Crystal; Case; Method; Remark; Result
the reaction CH3C(CH2)NC(CH3)NCH(CH2)CH2* → CH2CH(CH2)NC(CH3)NC(CH2)CH2* + H* on Al-terminated NiAl(100); -; optB88-vdW//rev-vdW-DF2; not checked against measurements; energy change of the surface reaction, each species adsorbed on its own -0.54 eV
(10-10)-oriented β-Si3N4 covered by NH2 and NH species at respective areal densities of 4.5 and 4.5 per nm²; "etch step (*N)2SiF2 + HCl(g) → (*N)SiClF2 + *NH (HCl breaking the Si-N back bond; once the site has reacted with 1 HF), A_cell = 1.32 nm²"; HSE06-D3(BJ)//r2SCAN+rVV10; not checked against measurements; E(product) − E(separated reactants) -0.51 eV
α-cristobalite SiO2(101) with 4.9 single silanols per nm²; "reaction O-SiHCl2* + OH → O-SiCl2* + H2O (hydrogen abstraction by a radical; following O-H* + SiHCl3 → O-SiHCl2* + HCl; the grafted Si is bonded to one O of the surface), 1.63 nm² cell"; HSE06-D3(BJ)//r2SCAN+rVV10 with a CCSD(T) cluster correction; not checked against measurements; "reaction energy from separated reactants to separated products -1.10 eV; ΔE_rxn from separated reactants to products still adsorbed on the surface -1.38 eV; energy change on desorption of the product molecule (adsorbed → gas) 0.28 eV"
elementary step CH3NH(ad) → CH3(ad) + NH(ad) on HfSi(210) terminated by Si atoms (axis order b < c < a); -; RPBE//rev-vdW-DF2; not checked against measurements; energy change of the surface reaction, each species adsorbed on its own -0.46 eV
the reaction Al(N(CH3)2)2(Me-amd)* → Al(N(CH3)2)2* + Me-amd* on Al/Cu-terminated η2-CuAl(001) (axes b < c < a); Me-amd: N,N'-dimethylacetamidinate; rev-vdW-DF2; this method puts whole depositions too far uphill; energy change of the surface reaction, each species adsorbed on its own -0.64 eV
elementary step HCHO* → CH2* + O* at the Hf/N-terminated (100) surface of HfN; -; rev-vdW-DF2; not checked against measurements; energy change of the surface reaction, each species adsorbed on its own -0.05 eV
reaction Ti(CH3)2Cp2* → Ti(CH3)2(Cp)* + (Cp)* on Si/Ti-terminated Ti5Si3(0001); -; rev-vdW-DF2; "this method puts whole depositions too far uphill; the program warned about an electronic state"; energy change of the surface reaction, each species adsorbed on its own -2.51 eV
the reaction PtF2* → PtF* + F* on Pt(111); -; rev-vdW-DF2; this method puts whole depositions too far uphill; energy change of the surface reaction, each species adsorbed on its own -0.01 eV